Calculated properties

ordered Hf0.25Zr0.25Ti0.5IrSi in #6 / DFT (PBE) / min. Ir–1NN distance 2.412 Å / longest Ir–X distance (X = first-shell neighbor) 2.522 Å